Computed values

r²SCAN run on Ba2LaF8 (I4/mmm) finished: magnetisation μ0M = 0.069 T, spin polarization of the density of states at the Fermi level = -100 %
r²SCAN+U run on Ac3Ni2MnO9 (P-3m1, trigonal) finished: magnetisation μ0M = 0.39 T, spin polarization of the density of states at the Fermi level = 100 %
r²SCAN run on Sc2FePt9 (P4/mmm) finished: magnetisation μ0M = 0.32 T, spin polarization of the density of states at the Fermi level = 4 %
r²SCAN run on Rh4Cu3Ge (I4/mmm, tetragonal) finished: magnetisation μ0M = 0.20 T, spin polarization of the density of states at the Fermi level = -41 %